DFT results

With r2SCAN+rVV10 shifted to the HSE06 gap, we obtain for BiPmO<sub>2</sub>Br<sub>2</sub> [P4mm] an index of refraction at 589 nm for light polarized perpendicular to the c-axis of 2.41 and a real part of the refractive index for E ∥ c at 589 nm of 2.28.
Calculations on NaScSn2F8 [P-1] with r2SCAN+rVV10 shifted to the HSE06 gap yield a n(589 nm) at 27° from the a axis of 1.63, a RI at 589 nm (40° from the c axis) of 1.68 and a RI at 589 nm (57° from the c axis) of 1.69.